Computed values

formula; system; theory; remark; result
amorphous In-Ga-O with In:Ga = 1:5; "Ga atom (bonded to 5 O; 3.71 Å from the defect) at interstitial H (charge +1; as a hydroxyl; nearest metals Ga at 2.4 Å, Ga at 2.5 Å, Ga at 2.7 Å, Ga at 2.7 Å and In at 3.5 Å)"; r2SCAN meta-GGA; "such values missed their lab check; a learned potential made the glass; includes a lasting rearrangement of the glass"; "NQCC C_Q for Ga-71 -20.9 MHz; EFG tensor asymmetry 0.40"
amorphous In-Ga oxide (In:Ga = 2:1); "Ga atom (bonded to 5 O; 3.13 Å from the defect) at interstitial H (charge +1; as a hydroxyl; nearest metals In at 2.4 Å, In at 2.4 Å, In at 3.0 Å, Ga at 3.1 Å and Ga at 3.1 Å)"; r2SCAN meta-GGA; "such values missed their lab check; a learned potential made the glass"; "NQCC C_Q for Ga-71 -17.9 MHz; EFG tensor asymmetry 0.81"
amorphous In-Ga-O with In:Ga = 3:1; "Ga atom (bonded to 5 O; to 4 O without the defect; 3.67 Å from the defect) at an O vacancy (charge +2; the missing O was bonded to 2 In and 2 Ga; nearest metals Ga at 2.3 Å, In at 2.3 Å, Ga at 2.4 Å, In at 2.6 Å and Ga at 3.4 Å)"; HSE06 on r2SCAN geometries; "such values missed their lab check; a learned potential made the glass; includes a lasting rearrangement of the glass"; NQCC C_Q for Ga-71 12.6 MHz
amorphous In-Ga-Zn oxide (In:Ga:Zn = 1:4:1); Ga atom (bonded to 4 O at 1.80 to 1.86 Å), defect-free, quenched sample 6; r2SCAN meta-GGA; "such values missed their lab check; a learned potential made the glass"; "NQCC C_Q for Ga-71 -17.7 MHz; EFG tensor asymmetry 0.12"
amorphous In-Ga-O with In:Ga = 1:1; "Ga atom (bonded to 5 O; to 4 O without the defect; 2.48 Å from the defect) at interstitial H (charge -1; as a hydroxyl; nearest metals Ga at 2.3 Å, Ga at 2.5 Å, In at 2.6 Å, Ga at 2.6 Å and In at 2.9 Å)"; r2SCAN meta-GGA; "such values missed their lab check; a learned potential made the glass; metals trap two of the electrons, and in HSE06 such forms are almost never as stable as charge +1; includes a lasting rearrangement of the glass"; "NQCC C_Q for Ga-71 22.1 MHz; EFG tensor asymmetry 0.64"
amorphous Ga-Zn-O with Ga:Zn = 2:1; "Ga atom (bonded to 4 O; 3.64 Å from the defect) at interstitial H (charge +1; as a hydroxyl; nearest metals Ga at 2.4 Å, Zn at 2.5 Å, Ga at 2.6 Å, Ga at 3.0 Å and Ga at 3.1 Å)"; LAK on r2SCAN geometries; "such values missed their lab check; a learned potential made the glass"; NQCC C_Q for Ga-71 7.6 MHz
non-crystalline Ga2O3; "Ga atom (bonded to 4 O; 3.34 Å from the defect) (the lower in coupling of 2 such) at an O vacancy (charge 0; the missing O was bonded to 3 Ga; nearest metals Ga at 1.4 Å, Ga at 1.5 Å, Ga at 2.3 Å, Ga at 3.3 Å and Ga at 3.3 Å)"; r2SCAN meta-GGA; "such values missed their lab check; a learned potential made the glass"; "NQCC C_Q for Ga-71 -7.2 MHz; EFG tensor asymmetry 0.66"
amorphous multicomponent oxide with In, Ga and Zn cations in a mole ratio of 2:3:1; Ga atom (bonded to 5 O at 1.89 to 1.99 Å), defect-free, quenched sample 3; HSE06 on r2SCAN geometries; "such values missed their lab check; a learned potential made the glass"; NQCC C_Q for Ga-71 23.7 MHz
amorphous Ga-Zn-O with Ga:Zn = 1:1; "Ga atom (bonded to 4 O; 2.06 Å from the defect) at an O vacancy (charge +2; the missing O was bonded to 2 Ga and 1 Zn; nearest metals Zn at 1.5 Å, Ga at 2.1 Å, Ga at 2.9 Å, Zn at 3.1 Å and Ga at 3.3 Å)"; r2SCAN meta-GGA; "such values missed their lab check; a learned potential made the glass; includes a lasting rearrangement of the glass"; "NQCC C_Q for Ga-71 14.9 MHz; EFG tensor asymmetry 0.82"
amorphous multicomponent oxide with In, Ga and Zn cations in a mole ratio of 2:1:1; "Ga atom (bonded to 5 O; 2.57 Å from the defect) at interstitial H (charge +1; as a hydroxyl; nearest metals Ga at 2.4 Å, Ga at 2.6 Å, Ga at 2.8 Å, In at 3.1 Å and Zn at 3.1 Å)"; LAK on r2SCAN geometries; "such values missed their lab check; a learned potential made the glass"; NQCC C_Q for Ga-71 9.0 MHz
amorphous Ga-Zn-O with Ga:Zn = 5:1; "Ga atom (bonded to 4 O; 3.62 Å from the defect) at an O vacancy (charge +2; the missing O was bonded to 3 Ga; nearest metals Ga at 2.0 Å, Ga at 2.1 Å, Ga at 2.7 Å, Ga at 2.9 Å and Ga at 3.3 Å)"; LAK on r2SCAN geometries; "such values missed their lab check; a learned potential made the glass; includes a lasting rearrangement of the glass"; NQCC C_Q for Ga-71 20.5 MHz
amorphous multicomponent oxide with In, Ga and Zn cations in a mole ratio of 1:2:1; "Ga atom (with a share of the trapped electrons; neighbours O at 1.91, 1.91 and 1.95 Å; nearest metal Ga at 2.48 Å; 1.52 Å from the defect) at an O vacancy (charge 0; the missing O was bonded to 1 In and 2 Ga; nearest metals Ga at 1.5 Å, Ga at 1.8 Å, In at 2.9 Å, In at 2.9 Å and Zn at 3.2 Å)"; HSE06 on r2SCAN geometries; "such values missed their lab check; a learned potential made the glass"; "NQCC C_Q for Ga-71 -25.3 MHz; EFG tensor asymmetry 0.59"
amorphous In-Ga-Zn oxide (In:Ga:Zn = 1:3:2); "Ga atom (bonded to 4 O; 3.61 Å from the defect) at an O vacancy holding one H (charge -1; as H on metal; the missing O was bonded to 2 Ga and 2 Zn; nearest metals Ga at 1.8 Å, Zn at 2.2 Å, Ga at 2.4 Å, Zn at 3.3 Å and Ga at 3.6 Å)"; HSE06 on r2SCAN geometries; "such values missed their lab check; a learned potential made the glass; metals trap two of the electrons, and in HSE06 such forms are almost never as stable as charge +1"; NQCC C_Q for Ga-71 -20.3 MHz
amorphous In-Ga-O with In:Ga = 1:2; "Ga atom (bonded to 5 O; 3.20 Å from the defect) at an O vacancy holding one H (charge -1; as H on metal; the missing O was bonded to 1 In and 2 Ga; nearest metals Ga at 1.6 Å, In at 1.7 Å, Ga at 2.1 Å, Ga at 3.2 Å and Ga at 3.8 Å)"; LAK on r2SCAN geometries; "such values missed their lab check; a learned potential made the glass; metals trap two of the electrons, and in HSE06 such forms are almost never as stable as charge +1"; NQCC C_Q for Ga-71 16.6 MHz
amorphous Ga-Zn oxide (Ga:Zn = 1:2); "Ga atom (bonded to 4 O; 3.09 Å from the defect) at an O vacancy with one H 4.0 Å away (charge -1; as H on metal; the missing O was bonded to 1 Ga and 2 Zn; the metals nearest to the vacant site are Zn at 1.4 Å, Zn at 1.7 Å, Ga at 2.1 Å, Ga at 3.1 Å and Zn at 3.2 Å)"; LAK on r2SCAN geometries; "such values missed their lab check; a learned potential made the glass; metals trap two of the electrons, and in HSE06 such forms are almost never as stable as charge +1"; NQCC C_Q for Ga-71 -4.9 MHz
amorphous Ga-Zn oxide (Ga:Zn = 1:5); "Ga atom (bonded to 5 O; to 4 O without the defect; 3.82 Å from the defect) at an O vacancy (charge +2; the missing O was bonded to 1 Ga and 3 Zn; nearest metals Ga at 2.0 Å, Zn at 2.1 Å, Zn at 2.6 Å, Zn at 2.7 Å and Ga at 3.2 Å)"; LAK on r2SCAN geometries; "such values missed their lab check; a learned potential made the glass"; NQCC C_Q for Ga-71 8.4 MHz